Task: estimate the PBE result for a Cd_Ga center in Ga1 In1 N1 Sb1 (R3m) (site fraction 1/7).
Answer: lattice constant a 3.901 Å, lattice constant c 20.55 Å, mean distance from the doped site to its nearest neighbour 2.169 Å and change in volume per atom 0.418 %

Task: estimate the PBEsol result for the Rh-Co compound RhCo (P6̄m2) (remark: without LO-TO splitting).
Answer: top optical phonon 281 cm-1

Task: estimate the PBE result for a sheet of W4Te3S5 (remark: doubtful).
Answer: work function 5.0 eV

Q: What does PBEsol give for a neutral Va_N center (next to 1 In and 5 Sc) in ordered Sc₀.₈In₀.₂N (C2/m) (cell size N_atoms = 30)?
A: The mean outward shift of the defect site's first shell of neighbours is 0.056 Å and the largest shift of a host atom is 0.188 Å.

Task: estimate the PBE result for Br substituting for Te (site 1 of 2) in a sheet of WTe2 (12.5% Br).
Answer: density of states within about 0.4 eV of the Fermi level 0.215 states/eV per atom

Q: What does LDA give for the (11-20) surface of MgGeN2 (P3m1) (9.6 Å film) (remark: doubtful: it includes the strain energy of another functional's geometry)?
A: The surface energy is 1.3 J/m2.

Task: estimate the PBEsol result for the (110) facet of KInS₂ (potassium indium sulfide) (I4̄2d) (film 5.1 angstroms in thickness).
Answer: mean distance to the nearest neighbour 2.619 Å, distance between the film's outermost nuclei 3.566 Å and shortest distance between two atoms 2.456 Å

Task: estimate the HSE06 result for Al1 B1 N2 (P3m1).
Answer: calculated smallest direct gap 6.569 eV

Q: What does r2SCAN give for Co6 Ge3 Ni2 Si1 (Pm)?
A: The net moment is 0.4 μB/atom.

Q: What does r2SCAN give for C1 N2 Ta3 (Imm2)?
A: The density of states within about 0.4 eV of the Fermi level is 0.214 states/eV per atom.

Q: What does PET-OMat-S (machine-learned potential) give for a neutral Va_Mg center in ordered Mg₀.₅Zn₀.₅O (P3m1) ((0001) biaxial strain ε = +2%, 36-atom cell, relative to the pure elements)?
A: The defect formation energy is 8.1 eV.

Q: What does AM05 give for the V-Co-Ni compound V₆CoNi (Pm3̄)?
A: The density of states within about 0.4 eV of the Fermi level is 1.097 states/eV per atom.

Q: What does r2SCAN give for the (112̄0) Zr₂CSn MAX phase surface (film 5.1 angstroms in thickness)?
A: The density of states within about 0.2 eV of the Fermi level is 0.552 states/eV per atom.

Q: What does PET-OMAD-S (machine-learned potential) give for a Cl_B center in LaRu₃B₂ (lanthanum ruthenium boride) (P6/mmm) (site fraction 1/12)?
A: The substitution energy is 1.7 eV.

Q: What does PBEsol give for a neutral Ge vacancy in wurtzite SiGe (P63mc) (36-atom cell, Ge-rich) (remark: doubtful: it includes the strain energy of another functional's geometry)?
A: The defect formation energy is 3.1 eV.

Q: What does r2SCAN give for a neutral Li_Al center in Li₃GaAl₂O₆ (lithium gallium aluminum oxide) (C2/m) (36-atom supercell, referenced to the pure elements) (remark: doubtful: it includes the strain energy of another functional's geometry)?
A: The defect formation energy is 7.4 eV.

Q: What does PBE give for a neutral N vacancy (site 5 of 8) in GeSi5N8 (Pm) (28-atom cell) (remark: doubtful)?
A: The net spin moment of the cell is 0.423 μB and the largest spin moment on one atom is 0.118 μB.

Task: estimate the PBEsol result for Ga5AlP6 (Pm).
Answer: lattice constant a 6.663 Å, lattice constant b 3.850 Å and lattice constant c 9.425 Å

Q: What does PBE+D3(BJ) give for WMo₂SnTe₈ (tungsten molybdenum tin telluride) (Pm)?
A: The density of states within about 0.4 eV of the Fermi level is 0.485 states/eV per atom.

Task: estimate the r2SCAN result for Zr₄Sc₂GaTe₂ (zirconium scandium gallium telluride) (Amm2).
Answer: mean distance from Zr to its 11 nearest neighbours 3.171 Å

Task: estimate the r2SCAN+rVV10 result for the (001) facet of galena (PbS) (film 17.7 angstroms in thickness) (remark: doubtful: it includes the strain energy of another functional's geometry).
Answer: surface energy 0.3 J/m2

Q: What does PBEsol give for a B_C center in VNbC₂ (vanadium niobium carbide) (P6̄m2) (site fraction 1/18)?
A: The density of states within about 0.4 eV of the Fermi level is 0.715 states/eV per atom.

Task: estimate the PBEsol result for a Fe_Ti center in HfTiN (hafnium titanium nitride) (Cmmm) (site fraction 1/8).
Answer: substitution energy 2.1 eV

Task: estimate the PET-OMat-S (machine-learned potential) result for Ge1 N8 Si1 Sn4 (Pm).
Answer: volume 15 Å³/atom